Computed values

compound; space group; theory; result
CrAgTe2; R3m; r2SCAN+rVV10; "hole effective mass in the ab plane 0.43 m_e; c-axis hole mass m_h,c 0.92 m_e"
KPaTe2Cl; P21/m; r2SCAN+rVV10; Pa spin moment magnitude (with SOC) 0.88 Bohr magnetons
Pd8CaSr3; R3m; r2SCAN; "4d orbital population per Pd atom (occupied states) 9.5; occupied Pd 4d band center relative to the Fermi level -2.72 eV"
Mg3Ca4H14; P-62m; r2SCAN + SOC; r2SCAN band gap with spin-orbit coupling 3.61 eV
HfFe2Pd9; P4/mmm; r2SCAN; "5d orbital population per Hf atom (occupied states) 2.7; occupied Hf 5d band center relative to the Fermi level -3.26 eV; 3d orbital population per Fe atom (occupied states) 6.3; occupied Fe 3d band center relative to the Fermi level -4.20 eV; 4d orbital population per Pd atom (occupied states) 9.3; occupied Pd 4d band center relative to the Fermi level -2.99 eV"
KAtF2; R-3m; r2SCAN; energy separation ΔE to the next valence band 0.00 eV
IrEuCa2O6; R-3; HSE06; calculated bandgap energy 0.95 eV
TiRu3O8; Immm; r2SCAN; ρλ along the worst axis 63.9 ×10⁻¹⁶ Ω m²
Al7Cu5La; Imm2; r2SCAN; volume 15.2 Å³/atom
RhLa4O7; C2/m; HSE06; calculated smallest valence-to-conduction band separation at the same k-point 1.41 eV
KHg2FeCl8; P-1; r2SCAN+U+rVV10; "hole mass along an axis tilted 18° from [111] 1.7 m_e; hole mass along an axis tilted 12° from [1−11] 3.6 m_e; hole mass along an axis tilted 21° from [10−1] 38 m_e"
Au3Rb5O2; Pbam; r2SCAN+rVV10; "main component V_zz of the EFG tensor at O 11.0 ×10²¹ V/m²; η of the EFG at O 0.01; absolute value of eQV_zz/h at the oxygen nucleus 6.81 MHz; highest O NQR frequency 2.04 MHz"
V5GeSi2; I4/mcm; r2SCAN; "shear modulus of elasticity 127 GPa; Young modulus 313 GPa; Poisson ratio 0.23; mass density 6.01 g/cm3; K 196 GPa; A_U 0.07"
MnPtI6; P-31m; r2SCAN+U+rVV10 shifted to the HSE06 gap; "calculated offset of the absorption onset above the band gap 0.22 eV; direct-transition absorption onset at α = 10 × 10⁴ cm⁻¹ 1.87 eV; α_direct at λ = 589 nm 16 per μm; photovoltaic efficiency limit of a 0.5 μm film from direct optical transitions 23.7 %"
CoSrPH; P4/nmm; r2SCAN; "3d orbital population per Co atom (occupied states) 8.0; occupied Co 3d band center relative to the Fermi level -2.26 eV; 3p orbital population per P atom (occupied states) 4.0; occupied P 3p band center relative to the Fermi level -4.20 eV; 1s orbital population per H atom (occupied states) 1.6; occupied H 1s band center relative to the Fermi level -3.14 eV"
Sr3Y2UP6; C2/m; r2SCAN+rVV10 shifted to the HSE06 gap; "refractive index in the long-wavelength limit 3.28; high-frequency dielectric constant 10.8; refractive index at a wavelength of 589 nm 3.81; long-wavelength birefringence 0.226; birefringence at 589 nm 0.484; direct-transition absorption onset at α = 1 × 10⁴ cm⁻¹ 1.46 eV"